Computed values

h-BN (#194), pair made of Al incorporated on the B sublattice and B on the N site, at the measured lattice, charge +3, spin 1/2, about Cs symmetry, nucleus: B with 3 N at 1.56 to 1.57 Å and 1 Al at 2.13 Å, part of the defect and with the most spin
functional: r2SCAN on HSE06 geometries
C_Q(¹¹B): -0.20 MHz
spin density integrated over the atom's Voronoi cell: 0.499 electrons